Crystal & Symmetry & Functional & Result \\
\hline
YMgNi10 & Pmmm, No. 47 & DFT (r2SCAN) & Fermi-level DOS projected onto Y 4d orbitals (per eV per Y atom) 0.25; Fermi-level DOS projected onto Ni 3d orbitals (per eV per Ni atom) 0.79 \\
Bi4V2O11 & P-1, No. 2 & DFT (r2SCAN) & occupation n_6s per Bi atom 1.8; VBM-referenced center of mass of the occupied Bi 6s partial DOS -8.03 eV; occupation n_6p per Bi atom 1.2; VBM-referenced center of mass of the occupied Bi 6p partial DOS -3.65 eV; occupation n_3d per V atom 2.9; VBM-referenced center of mass of the occupied V 3d partial DOS -3.69 eV \\
ScAu & Cmcm, No. 63 & DFT (r2SCAN) & occupation n_3d per Sc atom 1.9; centre of gravity of the occupied Sc 3d states with respect to the Fermi energy -2.14 eV; occupation n_5d per Au atom 9.6; centre of gravity of the occupied Au 5d states with respect to the Fermi energy -5.26 eV \\
ErMo2SbO9 & C2/c & DFT (r2SCAN) & elastic constant C46 -0.6 GPa \\
Mg3PtAl3Ge2 & P-62m, No. 189 & DFT (r2SCAN) & mean Bader basin volume V_Bader of Mg 6.2 Å³; mean Bader basin volume V_Bader of Pt 39.8 Å³; mean Bader basin volume V_Bader of Al 9.0 Å³; mean Bader basin volume V_Bader of Ge 36.0 Å³ \\
BaLa2MnN4 & Cmcm, No. 63 & hybrid DFT (HSE06) & calculated band gap 0.00 eV \\
La2Pt8Sn & Amm2, No. 38 & DFT (r2SCAN) & cell volume per atom 19.9 Å³ per atom \\
YTi2Ru3 & P4/mmm & DFT (r2SCAN) & mean Bader charge on yttrium atoms 1.45 e; mean Bader charge on titanium atoms 1.45 e; mean Bader charge on ruthenium atoms -1.45 e \\